First-principles data

When an O atom (bonded to 3 Ga; 3.62 Å from the defect) at an O vacancy (charge +2; the missing O was bonded to 3 Ga; nearest metals Ga at 2.3 Å, Ga at 2.3 Å, Ga at 2.5 Å, Ga at 3.1 Å and Ga at 3.1 Å) in Ga2O3 in the amorphous phase is calculated with LAK on r²SCAN geometries (remark: such values missed their lab check; a learned potential made the glass), the C_Q (e²qQ/h) of ¹⁷O is 3.25 MHz.